Computed values

Compound  Space group  System  Functional  Remark  Result
boron-containing Σ = 5 (001) twist boundary in face-centred cubic Rh  -  interstitial, 1.38 solute atoms per nm²  PBEsol + Landauer transport  the same calculation in r2SCAN missed its lab check on pure metals' clean boundaries; the solute changed the boundary's structure; may not be converged  excess specific resistance relative to the clean boundary -0.010 fΩ m²; AR 0.411 fΩ m²; mean electron reflectance 49.3 %; area-normalised Landauer conductance, G/A 1.199 ×10¹⁵ S/m²
(21-31) twin boundary in hcp Ru with O solute  -  one solute atom per 0.93 nm²  RPBE  only its sign in r2SCAN was checked against measurements  Rice-Wang change in work of separation per solute atom, solute left in its as-cleaved position (negative if embrittling) -2.40 eV
La-doped wurtzite AlN with La on 16.7% of cation sites  -  (0001) film at +1% biaxial strain, one quasi-random Al40La8N48 cell, single domain  LDA  not checked against measurements  33 component of the piezoelectric stress tensor e 1.55 C m⁻²; 31 component of the piezoelectric stress tensor e -0.62 C m⁻²; 15 component of the piezoelectric stress tensor e -0.56 C m⁻²; piezoelectric modulus e31,f of a laterally clamped film -1.20 C m⁻²
monoclinic HfO2  P21/c, No. 14  substitutional Cr on the Hf site (Cr(Hf)), charge -1, spin 3/2, about C1 symmetry, nucleus: Hf with 7 O at 2.04 to 2.24 Å, 3.09 Å from the atom with the most spin  PBEsol on HSE06 geometries  hardly checked against measurements for such a metal; the isotropic part lacks core polarization  ¹⁷⁷Hf isotropic hyperfine parameter a_iso 7.99 MHz; ¹⁷⁷Hf anisotropic hyperfine parameter b (A∥ = a + 2b) 0.29 MHz
wurtzite CoO(0001) with 5.7 bridging OH per nm² (a model of cobalt's native oxide) versus amorphous SiO2 with 4.1 OH per nm²  -  initial uptake of tetraisopropoxohafnium with no inhibitor, precursor at 10 Pa  transition-state theory on HSE06-D3(BJ)//r²SCAN+rVV10 (no better than guessing on published processes)  r2SCAN+rVV10 missed its lab check on sticking probabilities; first steps on ideal surfaces, not a film's selectivity; one patch of a glass that a learned potential made; the slab has a lower form; this approach missed its lab check on selectivity; uptake on oxidised Co may be too high  base-10 logarithm of the oxidized-Co-to-SiO2 uptake rate ratio at 150 °C 0.0; base-10 logarithm of the oxidized-Co-to-SiO2 uptake rate ratio at 250 °C 0.0; base-10 logarithm of the oxidized-Co-to-SiO2 uptake rate ratio at 350 °C 0.0
zero-bias junction of FE ZrO2(001) (Pca2_1) with Mo-terminated MoN(0001) on both sides  -  8 cation planes thick, NiAs-type MoN strained to fit the film, abrupt single-domain model, polarization counted from cubic fluorite  spin-polarized r²SCAN+rVV10 on geometries relaxed without spin  the same calculation in HSE06 missed its lab check; the electrode is strained by up to 7.6%  electron Schottky barrier height with polarization pointing away from the interface 1.19 eV; n-type SBH (polarization into the interface) 1.85 eV; hole barrier height for polarization directed away from the interface 3.22 eV; p-type Schottky barrier with polarisation pointing towards the interface 2.56 eV
an isolated pair of neutral Zn and Sr atoms  -  lowest electronic state found, relative to the separate atoms  scalar-relativistic MP2  not checked against measurements  interaction potential at an internuclear distance of 2.2 Å 3.167 eV; interaction potential at an internuclear distance of 2.4 Å 1.985 eV; interaction potential at an internuclear distance of 2.6 Å 1.128 eV; interaction potential at an internuclear distance of 2.8 Å 0.608 eV; interaction potential at an internuclear distance of 3 Å 0.300 eV; interaction potential at an internuclear distance of 3.25 Å 0.095 eV
amorphous Si3N4 with 4.3×10¹⁴ cm⁻² NH2 and 4.3×10¹⁴ cm⁻² NH  -  reaction [C2F3O2]* + MoO2Cl2 → Cl* + [C2F3O2]MoO2Cl at a full inhibitor layer of CF3COOH (bound by CF3COOH + NH2* → C2O2F3* + NH3; 3.4 per nm²), less one molecule per cell,, 1.16 nm² cell  r²SCAN+rVV10  one patch of a glass that a learned potential made; the slab has a lower form  Bader partial charge on the reacting Si atom in the transition-state structure 3.09 e; Bader partial charge on the reacting O atom in the transition-state structure -1.33 e; Bader partial charge on the reacting Mo atom in the transition-state structure 2.53 e; Bader partial charge on the reacting Cl atom in the transition-state structure -0.66 e
gaseous SiH2(NHMe2)  -  name: (dimethylamine)dihydridosilicon  PBE0-D3(BJ)//ωB97X-D3(BJ)  not checked against measurements; the ion is at best metastable; a dipole-bound anion wouldn't show in this basis  adiabatic electron affinity (AEA) with the anion as a loose complex of fragments 0.09 eV
gas-phase reaction TiCpCl3 → TiCl3 + Cp  -  -  CCSD(T)//PBE0-D3(BJ)  not checked against measurements  reaction enthalpy for bond cleavage at 298 K 329.9 kJ mol⁻¹
tetragonal (P42/nmc) ZrO2 with Sc on 6.25% of the cation sites and Nb on 6.25% of the cation sites  -  stress-free, one quasi-random Zr28Sc2Nb2O64 cell  r²SCAN+rVV10  -  Z*(Sc), mean 4.10 e; Z*(Zr), mean 5.46 e; Z*(Nb), mean 6.20 e; Z*(O), mean -2.71 e
neutral Ni atom interacting with a neutral Cu atom in vacuum  -  lowest electronic state found, head-on collision, by centre-of-mass energy  scalar-relativistic LDA  not checked against measurements  distance of closest approach r0 at E = 1000 eV 0.531 angstrom; distance of closest approach r0 at E = 3000 eV 0.3798 angstrom
M-phase (P21/c) Hf0.5Zr0.5O2 (-111) film with 2 layers of metal ions and vacuum on both sides  -  Hf and Zr in alternate planes, bare  r²SCAN+rVV10  not checked against measurements  mean cation Bader charge QB in cation layer 1 from the higher-vacuum-level side 2.63 e; mean cation Bader charge QB in cation layer 2 from the higher-vacuum-level side 2.64 e
4H-SiC  -  interstitial Ir atom (Ir(i)), net spin 1 μB at charge 0 and 0 μB at charge -1  DD-r²SCAN  such values missed their lab check  lattice relaxation energy in charge state 0, starting from the relaxed structure of charge state -1 0.53 eV; Huang–Rhys factor on the q = 0 potential energy surface, starting from the q = -1 structure 17; ħΩ (charge 0, 0/-1 configuration coordinate) 27 meV; lattice relaxation energy in charge state -1, starting from the relaxed structure of charge state 0 0.58 eV; Huang–Rhys factor on the q = -1 potential energy surface, starting from the q = 0 structure 18; ħΩ (charge -1, 0/-1 configuration coordinate) 28 meV
tetragonal BaTiO3  -  substitutional Co on the Ti site (Co(Ti))  r²SCAN  the perfect host is probably unstable at 0 K  Co local moment for q = +2 (PAW sphere) 1.65 μB; Co local moment for q = -1 (PAW sphere) 3.00 μB; Co local moment for q = -2 (PAW sphere) 2.65 μB; Co local moment for q = -3 (PAW sphere) 2.28 μB
the gas-phase reaction Nb(NtBu)(NEt2)3 → Nb(NtBu)(NEt2)2 + NEt2  -  -  r²SCAN-D4//PBE0-D3(BJ)  not checked against measurements  reaction enthalpy for bond cleavage at 298 K 322.4 kJ mol⁻¹